Q: What does DFT-r2SCAN give for ordered MgSe0.5S0.5 in I-42d, No. 122?
A: The V_zz(S) is 0.49 ×10²¹ V/m², the electric field gradient asymmetry η at the sulfur nucleus is 0.00, the S quadrupolar coupling constant C_Q (absolute value) is 0.819 MHz and the highest nuclear quadrupole resonance frequency of sulfur is 0.409 MHz.